| Formula | Space group | Functional | Remark | Result |
|---|---|---|---|---|
| RuIn2 | Fddd | DFT (PBEsol) | - | V/N 18.0 Å³ per atom |
| trigonal ordered TaSi0.5Ge1.5 | P3m1, trigonal | WC | - | average DOS within approximately ±0.2 eV of the Fermi level 0.770 states/eV per atom |
| monoclinic NaLiCdI4 | P2/m, monoclinic | HSE06+BSE | doubtful: the k-points may have missed a band edge, or a crossing of bands | EB of the lowest-lying direct exciton 0.589 eV |
| tetragonal Sr2CaRuSe6 | I4/m, tetragonal | HSE06 hybrid DFT | doubtful | calculated Eg (direct) 1.347 eV |